Calculated properties

zinc-blende InP, pair made of an O substitutional on P and a C substitutional on P, charge state 0 by r2SCAN (remark: such values missed their lab check, which had only other elements; one k-point can split like atoms by about 0.3 eV) -> initial-state P 2p binding-energy shift from the perfect crystal (one atom 4.5 Å from the defect's centre) 0.06 eV, initial-state P 2p binding-energy shift from the perfect crystal (mean over 2 atoms 5.4 Å from the defect's centre, the lower in value of 2 sorts there) 0.01 eV, initial-state P 2p binding-energy shift from the perfect crystal (one atom 5.4 Å from the defect's centre, the higher in value of 2 sorts there) 0.09 eV, initial-state In 3d binding-energy shift from the perfect crystal (one atom 6.1 Å from the defect's centre) -0.11 eV, initial-state P 2p binding-energy shift from the perfect crystal (one atom 6.1 Å from the defect's centre) 0.03 eV